DFT results

r2SCAN predicts that an In atom (with a share of the trapped electrons; neighbours O at 2.12, 2.12, 2.32 and 2.50 Å; nearest metal Ga at 2.71 Å; 1.69 Å from the defect) at an O vacancy (charge 0; the missing O was bonded to 3 In and 1 Ga; nearest metals In at 1.7 Å, Ga at 1.7 Å, In at 2.6 Å, In at 2.8 Å and In at 3.5 Å) in amorphous 3:1:1 indium-gallium-zinc oxide (remark: not checked against measurements; a learned potential made the glass; with the core hole its sign may differ) has an initial-state In 1s core-level binding energy shift relative to the In average in the defect-free film of 0.33 eV and an initial-state contribution to the In 1s binding energy shift, referenced to the same atom with no defect present of 0.24 eV. unimolecular rate theory on CCSD(T)//PBE0-D3(BJ) predicts that gaseous AlI3 (10 Pa in 100 Pa of N2) (remark: the same calculation in ωB97M-V missed its lab check on main-group rates; faster routes may be missing) has a common logarithm of the upper bound to the total one-step unimolecular thermal decomposition rate in s⁻¹ at 100 °C of -31.8, a common logarithm of the upper bound to the total one-step unimolecular thermal decomposition rate in s⁻¹ at 200 °C of -21.9, a common logarithm of the upper bound to the total one-step unimolecular thermal decomposition rate in s⁻¹ at 300 °C of -16.1 and a common logarithm of the upper bound to the total one-step unimolecular thermal decomposition rate in s⁻¹ at 400 °C of -12.0. r²SCAN+rVV10//rev-vdW-DF2 predicts that Ru(chd)(CO)2 adsorbed on Ru(10-11) (chd: 1,3-cyclohexadiene) (remark: the same calculation in rev-vdW-DF2 missed its lab check; some starts fell apart, so it may be short-lived) has an E_f (vs. Ru(s), CH₄(g), H₂O(g), H₂(g)) of 7.13 eV. rev-vdW-DF2 gives the reaction Al(acac)* → Al* + acac* on Al/Ni-terminated NiAl(110) (acac: acetylacetonate) (remark: this method puts whole depositions too far uphill) a reaction energy with each species adsorbed separately of 1.50 eV. r²SCAN+rVV10 gives orthorhombic calcium titanium trioxide (remark: this method missed its lab check) a calculated bandgap energy of 2.84 eV. In experiments on it, the band gap is 3.5 eV (powder). r²SCAN+rVV10//rev-vdW-DF2 predicts that the reaction (CH₃)₃CNH₂* + O* → CH₃C(CH₂)(CH₃)NH₂* + OH* on the Mo(110) surface (remark: not checked against measurements) has a reaction energy with each species adsorbed separately of 0.52 eV. transition-state theory on r²SCAN+rVV10 gives the reaction [C8H20NSi]* + Hf(NMe2)4 → NMe2* + [C8H20NSi]Hf(NMe2)3* (Hf(NMe2)4 = tetrakis(dimethylamido)hafnium) at a full inhibitor layer of butyl(dimethylamino)dimethylsilane (bound by SiMe2(nBu)(NMe2) → SiC8H20N* + ½ H2; 2.0 per nm²), less one molecule per cell, on bare W(110) slab (1.48 nm² cell, gas at 10 Pa) (remark: not checked against measurements; an unconfirmed saddle; with estimated vibrations) a log10 of the pre-exponential factor for the reaction from the adsorbed state in s⁻¹ at 250 °C of 8.5 and a base-10 logarithm of the unimolecular rate constant from the adsorbed state in s⁻¹ at 250 °C of -9.7. LDA predicts that rutile TiO2 with 2 Al for Ti and 1 O vacancy in 16 formula units (lowest arrangement found, (101) film at 0% biaxial strain, space group Fmm2, the ideal rutile cell's axes, single domain at 0 K and fixed strain) (remark: the same calculation in r2SCAN+rVV10 missed its lab check; functionals give different space groups; for one orientation of the dopants; the cell is polar, so this may be a frozen ferroelectric's response; undoped rutile TiO2 comes out much too soft) has a ΔD/(ε0 ΔE) normal to the film between E = ±1 MV/cm of 175, an out-of-plane induced polarization at 1 MV/cm (stiffer sense) of 15.23 μC/cm² and an ESD (1 MV/cm, field normal to film, stiffer sense) of 6.00 J/cm³.